HSE06-D3(BJ)//r2SCAN+rVV10 with a ωB97M-V cluster correction run on bilayer-stepped 4H-SiC(000-1), otherwise H-saturated, reaction NH2* → NH* + H* (decomposition of an adsorbed fragment; the group's H moves to a surface Si atom that is two bonds from its site) at two neighbouring atoms of a step's edge (Si-NH2 and bare Si), 2.62 nm² cell (remark: not checked against measurements) finished: net energy change on reaction, ΔE = 0.86 eV